crystal; symmetry; case; theory; remark; computed E_g [eV]
Ga6P2As3Sb; No. 8; sheared by +4.5% between the [100] and [010] axes; PBE0@PBE; doubtful: a single step from semilocal orbitals may not be sound here; 1.34
CdPbTe2; No. 166; +0.75% (0001) biaxial strain; DFT-LDA; -; 0.00